Calculated properties

MgBi2O6 (P-31m); DFT-PBEsol; elastic stiffness c44: 46.85 GPa; VRH Poisson's ratio: 0.303; longitudinal sound velocity vl (polycrystalline): 4.651 km/s; shear sound speed (polycrystalline): 2.471 km/s; θD^el: 350.5 K